KOsCl6 (space group R-3) by r²SCAN+rVV10 -> mean Bader effective charge QB of K 0.89 e, mean Bader effective charge QB of Os 1.72 e, mean Bader effective charge QB of Cl -0.44 e
monoclinic Cr5Mn (space group C2/m) by r²SCAN -> mean Bader effective charge QB of Cr 0.02 e, mean Bader effective charge QB of Mn -0.12 e
cubic Ni21In2P6 (space group Fm-3m) by r²SCAN -> mean Bader effective charge QB of Ni 0.05 e, mean Bader effective charge QB of In 0.66 e, mean Bader effective charge QB of P -0.39 e
Ba2PtGa7 (space group P-4m2) by r²SCAN -> mean Bader effective charge QB of Ba 1.23 e, mean Bader effective charge QB of Pt -1.14 e, mean Bader effective charge QB of Ga -0.19 e
tetragonal BaIr4In6 (space group I-42m) by r²SCAN -> mean Bader effective charge QB of Ba 1.21 e, mean Bader effective charge QB of Ir -1.08 e, mean Bader effective charge QB of In 0.52 e
tetragonal PtAg6Au (space group P4/mmm) by r²SCAN -> mean Bader effective charge QB of Pt -0.48 e, mean Bader effective charge QB of Ag 0.14 e, mean Bader effective charge QB of Au -0.34 e
tetragonal CaPdPtAl2 (space group P4/nmm) by r²SCAN -> mean Bader effective charge QB of Ca 1.45 e, mean Bader effective charge QB of Pd -1.69 e, mean Bader effective charge QB of Pt -3.27 e, mean Bader effective charge QB of Al 1.76 e
orthorhombic SrZn5Ga7 (space group Imm2) by r²SCAN -> mean Bader effective charge QB of Sr 1.32 e, mean Bader effective charge QB of Zn -0.04 e, mean Bader effective charge QB of Ga -0.16 e
orthorhombic Sc6FeP2 (space group Pmc2_1) by r²SCAN -> mean Bader effective charge QB of Sc 1.28 e, mean Bader effective charge QB of Fe -3.22 e, mean Bader effective charge QB of P -2.23 e
La8CoRhPd2 (space group P2/m) by r²SCAN -> mean Bader effective charge QB of La 1.00 e, mean Bader effective charge QB of Co -1.88 e, mean Bader effective charge QB of Rh -2.13 e, mean Bader effective charge QB of Pd -2.00 e
tetragonal TaNbRh2 (space group P4/mmm) by r²SCAN -> mean Bader effective charge QB of Ta 1.07 e, mean Bader effective charge QB of Nb 1.04 e, mean Bader effective charge QB of Rh -1.06 e
monoclinic Sr4Bi2O9 (space group P2_1/c) by r²SCAN -> mean Bader effective charge QB of Sr 1.62 e, mean Bader effective charge QB of Bi 2.54 e, mean Bader effective charge QB of O -1.28 e
tetragonal Sc5Ru4Pb (space group P4/mmm) by r²SCAN -> mean Bader effective charge QB of Sc 1.47 e, mean Bader effective charge QB of Ru -1.60 e, mean Bader effective charge QB of Pb -0.93 e
tetragonal AgSbOSe (space group P4/nmm) by r²SCAN -> mean Bader effective charge QB of Ag 0.27 e, mean Bader effective charge QB of Sb 1.73 e, mean Bader effective charge QB of O -1.27 e, mean Bader effective charge QB of Se -0.74 e
triclinic C2H7O8P2Yb (space group P-1) by r²SCAN+rVV10 -> mean Bader effective charge QB of Yb 2.29 e, mean Bader effective charge QB of H 0.38 e, mean Bader effective charge QB of C -0.37 e, mean Bader effective charge QB of P 3.64 e, mean Bader effective charge QB of O -1.44 e
hexagonal La2NiSb2 (space group P6_3/mmc) by r²SCAN+rVV10 -> mean Bader effective charge QB of La 1.56 e, mean Bader effective charge QB of Ni -0.50 e, mean Bader effective charge QB of Sb -1.31 e